Calculated properties

compound	symmetry	system	theory	remark	ΔEf [eV]
GaSi2Ti5	No. 140	neutral Ga-site vacancy, 32-site supercell, all Δμ = 0 relative to the elemental phases	SevenNet-0 (machine-learned potential)	-	2.9
YScRuAg	P4mm	neutral B interstitial, 32-atom cell, from the pure elements	DFT (PBEsol)	-	0.7
CaINSr	No. 160	neutral Sr-site vacancy, 28-site supercell, all Δμ = 0 relative to the elemental phases	DFT (PBEsol)	-	4.7
BiIn3Te6	-	neutral Te vacancy (site 4 of 6) in a sheet, 40-atom cell, from the pure elements	PET-MAD-S 1.6 (machine-learned potential)	-	1.3
AsBrCd3Cl2	No. 6	neutral Cl self-interstitial, 28-site supercell, all Δμ = 0 relative to the elemental phases	DFT-LDA	doubtful: it includes the strain energy of another functional's geometry	-1.2
Al4As7GaIn2	No. 160	neutral In-site vacancy (site 1 of 2), 42-site supercell, all Δμ = 0 relative to the elemental phases	r2SCAN meta-GGA	doubtful	3.3
Ge2Si7Sn	No. 1	neutral Si-site vacancy (site 2 of 7), 30-site supercell, all Δμ = 0 relative to the elemental phases	HSE06 hybrid DFT	doubtful: it includes the strain energy of another functional's geometry	2.7
Hf2Zr2S3Se5	P1	neutral S vacancy (site 2 of 3), 48-atom cell, from the pure elements	HSE06+D3(BJ)	doubtful: it includes the strain energy of another functional's geometry	4.2